SevenNet-l3i5 (machine-learned potential) predicts that hexagonal Sc₂TlPAs₂ (P6̄m2, hexagonal) has a cell volume per atom of 26.9 Å³ per atom.
PBE gives orthorhombic InAl₂SbAs₂ (Imm2, orthorhombic) a calculated density of 4.434 g/cc, a mean nearest-neighbour distance of 2.570 Å, a lattice parameter along the a axis of 4.253 Å, a cell length b of 4.282 Å, a c-axis lattice parameter of 18.11 Å and a mean bond length between the Sb site and its 4 nearest neighbours of 2.727 Å.
PBE predicts that tetragonal La₃YMn₄Ge₄ (P4mm, tetragonal) has a magnetization M of 0.00 μ_B/atom.
LAK predicts that cubic Cu₂NiSn (Fm3̄m, cubic) has a density of electronic states g(E) within roughly 0.2 eV on either side of the Fermi level of 0.403 states/eV per atom and a Fermi-surface average of v_F of 7.971 10⁵ m/s.
PBE predicts that tetragonal ordered Hg₀.₅Zn₀.₅Te (P4̄m2, tetragonal) has a G_Hill of 16.51 GPa, an E_Hill of 43.29 GPa, an elastic stiffness constant C11 of 63.46 GPa, an elastic stiffness constant C12 of 19.42 GPa, an elastic stiffness constant C13 of 31.28 GPa and an elastic stiffness constant C33 of 52.40 GPa.
LDA predicts that trigonal SnHf₃O₈ (P3m1, trigonal) (+1.5% biaxial strain in the (0001) plane) has a cell volume per atom of 29.3 Å³ per atom.
PBEsol gives ScBi2FeO6 (R3) (-0.75% uniaxial strain along [0001]) (remark: not the ground state) a lattice parameter along the a axis of 5.648 Å, a c-axis lattice parameter of 13.96 Å, a calculated density of 7.938 g/cc, a mean nearest-neighbour distance of 2.056 Å, a minimum first-shell distance around Fe of 1.952 Å and a longest Fe bond length in the first coordination shell of 2.138 Å.
r2SCAN gives tetragonal BaSrHf₂O₆ (P4/mmm, tetragonal) a cell volume per atom of 14.2 Å³ per atom.
PBE0@PBE gives dolomite CaMgC₂O₆ (R3̄, rhombohedral) a calculated electronic band gap of 8.06 eV.
MACE-MPA-0+D3(BJ) (machine-learned potential) gives trigonal H₂Sb₂ZrO₆ (P3̄m1, trigonal) (remark: without LO-TO splitting) a highest Γ-point phonon frequency of 1958 cm^-1.
PBEsol gives monoclinic K₂LaScTe₄ (C2/m, monoclinic) a mean bond length between the Sc site and its 6 nearest neighbours of 2.966 Å.
LDA gives tetragonal SrPd₂As₂ (I4/mmm, tetragonal) a lowest zone-center optical phonon frequency (negative if imaginary) of 28.50 cm^-1.